Computed values

3C-SiC in F-43m, interstitial Al, charge +3, no free-carrier scattering by HSE06 (partly with r2SCAN force constants) + T-matrix and Boltzmann transport (remark: the same calculation in r2SCAN missed its lab check on dopants that give free carriers; the defect's scattering is probably a little low; may not be converged in the phonon mesh) => lattice thermal conductivity at 300 K (1e17 defects/cm³) 540 W/(m K), lattice thermal conductivity at 300 K (1e18 defects/cm³) 531 W/(m K), lattice thermal conductivity at 300 K (1e19 defects/cm³) 467 W/(m K), lattice thermal conductivity at 300 K (1e20 defects/cm³) 297 W/(m K), lattice thermal conductivity at 300 K (1e21 defects/cm³) 141 W/(m K)